Computed values

harmonic transition-state theory on r²SCAN+rVV10//rev-vdW-DF2 predicts that the reaction Ir(CH2CHCHCH2)(Cp)* → Ir(CH2CHCHCH2)* + (Cp)* on Ir(211) precovered with 7.7 CO per nm² (1.82 nm² cell) (remark: the same calculation in rev-vdW-DF2 missed its lab check on clean surfaces' barriers; the barrier may be too high, as the path starts above the reactants' lowest state; DFT didn't follow the whole path; may be too fast, as any rise to the separated fragments isn't counted) has a log10 of the forward rate constant in s⁻¹ (200 °C) of -8.2, a log10 of the forward rate constant in s⁻¹ (300 °C) of -4.6, a log10 of the forward rate constant in s⁻¹ (400 °C) of -2.1 and a log10 of the reaction probability per collision from the gas (300 °C, if the layer doesn't block it) of 0.0.

harmonic transition-state theory on rev-vdW-DF2 gives the reaction MoH2Cp2* → MoH2(cyclo[CCHCHCHCH])(Cp)* + H* on Mo(111) (remark: this method missed its lab check on barriers; an adsorbate's ring lies on the surface, and has nearly left its metal; it probably has a faster way to split; only an estimate, as no saddle converged; further bonds break past the saddle) a log10 of the forward rate constant in s⁻¹ (200 °C) of 1.2, a log10 of the forward rate constant in s⁻¹ (300 °C) of 3.4, a log10 of the forward rate constant in s⁻¹ (400 °C) of 4.9 and a log10 of the backward rate constant in s⁻¹ (300 °C, per site at unit coverages) of -0.1.